{"formula": "In3GaAsSb3", "sg": "Cm", "case": "+1.5% uniaxial strain along [100], other dimensions held", "xc": "GGA-PBEsol", "mean nearest-neighbour distance [angstrom]": 2.663, "minimum distance from In to its nearest neighbors [angstrom]": 2.664, "largest In–ligand distance in the first coordination shell [angstrom]": 2.853}